Simulation summary

DFT (r2SCAN) gives H diffusion within the Σ5 symmetric tilt grain boundary with (210) boundary plane and [001] tilt axis in fcc Al (remark: this method missed its lab check) an activation energy for diffusion along [001] (including any defect formation energy) of 0.26 eV, an activation energy for diffusion along [1-20] (including any defect formation energy) of 0.26 eV, an activation energy in the easiest direction minus the bulk value of 0.05 eV and a segregation-corrected activation energy difference, Q_gb + E_seg − Q_bulk (easiest direction) of -0.29 eV.